clean Cu(111) surface, reaction [C2F3O2]* + HfCp(NMe2)3 → NMe2* + [C2F3O2]Hf(C5H5)(NMe2)2* (HfCp(NMe2)3 = (cyclopentadienyl)tris(dimethylamido)hafnium) at a full inhibitor layer of CF3COOH (bound by CF3COOH → C2O2F3* + ½ H2; 6.1 per nm²), 1.48 nm² supercell; optB88-vdW//r2SCAN+rVV10 (remark: not checked against measurements; a surface atom is drawn up, over an unknown barrier); reaction energy (from the separated reactants to the adsorbed products): -0.06 eV
free pair of neutral boron and potassium atoms, minimum-energy electronic state among those found; scalar-relativistic r2SCAN; highest occupied orbital energy (0.3 Å apart): -2.96 eV; highest occupied orbital energy (0.35 Å apart): -3.18 eV; highest occupied orbital energy (0.4 Å apart): -3.25 eV; highest occupied orbital energy (0.45 Å apart): -3.23 eV; highest occupied orbital energy (0.5 Å apart): -3.15 eV; highest occupied orbital energy (0.6 Å apart): -3.98 eV
amorphous InGaZnO4 of low density (5.24 g/cm³), O atom (bonded to 2 In, 1 Ga and 1 Zn; 2.53 Å from the defect) at an O vacancy holding two H (charge 0; as two H on metals; the missing O was bonded to 2 In and 2 Zn; nearest metals Zn at 2.1 Å, In at 2.2 Å, Zn at 2.6 Å, In at 3.2 Å and Ga at 3.4 Å); HSE06 on r2SCAN geometries (remark: such values missed their lab check; a learned potential made the glass; includes a lasting rearrangement of the glass); quadrupole coupling C_Q of ¹⁷O: 0.97 MHz
an isolated pair of neutral Pt atoms, lowest electronic state found, head-on collision, by centre-of-mass energy; scalar-relativistic LDA (remark: not checked against measurements; lacks spin-orbit coupling, which matters here); distance of closest approach (at 1 eV): 1.815 Å; distance of closest approach (at 3 eV): 1.764 Å; distance of closest approach (at 10 eV): 1.649 Å; distance of closest approach (at 30 eV): 1.480 Å; distance of closest approach (at 100 eV): 1.245 Å
W(110) clean surface, reaction ZnEt2 → ZnEt* + Et* (dissociative adsorption), 1.13 nm² surface cell; r2SCAN+rVV10 (remark: this method missed its lab check on barriers; no saddle was found; the barrier from the intact adsorbed state is unknown); activation barrier (from the start of the path): 0.00 eV
atomic O adsorbed on chlorinated rutile TiO2(110), with 2.6 terminal Cl and 2.6 bridging Cl per nm², areal density of adsorbates: 0.87 nm⁻²; ωB97M-V//r2SCAN+rVV10 (remark: not checked against measurements; depends on the slab's thickness; a bond of the surface opens); adsorption energy (negative if bound): -3.09 eV; adsorption energy (against half a free O2 molecule): -0.41 eV
Pd3S [Cmcm], relaxed using the r2SCAN functional, b the shortest axis and a the longest; PBEsol + Boltzmann transport with a constant relaxation time (remark: the same calculation in r2SCAN missed its lab check on Hall coefficients for a constant mean free path; the mean Hall coefficient's sign depends on the scattering that is assumed; so anisotropic that a polycrystal's value can lie far from the mean); ordinary weak-field Hall coefficient at 295 K (negative if electron-like) (field along a): -7.66 ×10⁻¹⁰ m³/C; ordinary weak-field Hall coefficient at 295 K (negative if electron-like) (field along b): 2.35 ×10⁻¹⁰ m³/C; ordinary weak-field Hall coefficient at 295 K (negative if electron-like) (field along c): -0.422 ×10⁻¹⁰ m³/C; ordinary weak-field Hall coefficient at 295 K (negative if electron-like) (averaged over directions): -1.91 ×10⁻¹⁰ m³/C
nitrided GeO2/Ge(001), Ge atom (bonded to 3 O at 1.74 to 1.76 Å and 1 N at 1.84 Å; 1.6 Å into the amorphous GeO2 from the interface) in a stack; HSE06 ΔSCF (remark: atoms' shifts narrowly missed their lab check; one small model of the interface; includes this model's interface dipole); core-level Ge 2p binding-energy shift (relative to the mean line inside the Ge): 1.82 eV
protonolysis channel of the gas-phase TiCl4 + (CH3)3CNH2 reaction leading to Ti((CH3)3CNH)Cl3 + HCl; PW6B95-D3(BJ)//ωB97X-D3(BJ) (remark: the same calculation in ωB97M-V missed its lab check on transition metals' reaction enthalpies); reaction enthalpy at 298 K: 35.9 kJ/mol
formation of MoO2Br and CH3Br from MoO2Br2 and CH3 via gas-phase abstraction; CCSD(T)//ωB97X-D3(BJ) (remark: the same calculation in ωB97M-V missed its lab check on transition metals' reaction enthalpies); reaction enthalpy at 298 K: 59.8 kJ/mol
gas-phase ion-pair formation e⁻ + BCl3(NCMe) → BCl3⁻ + MeCN⁺ + e⁻, NCMe: acetonitrile; PBE0-D3(BJ)//ωB97X-D3(BJ) (remark: not checked against measurements); thermochemical threshold energy at 0 K: 11.60 eV
gas-phase reaction GeH2Cl2 → GeHCl2 + H; a collision-limit estimate on r2SCAN-D4//PBE0-D3(BJ) (remark: not checked against measurements); log10 of an upper bound on the high-pressure rate constant in s⁻¹ (200 °C): -18.4; log10 of an upper bound on the high-pressure rate constant in s⁻¹ (300 °C): -12.2; log10 of an upper bound on the high-pressure rate constant in s⁻¹ (400 °C): -7.8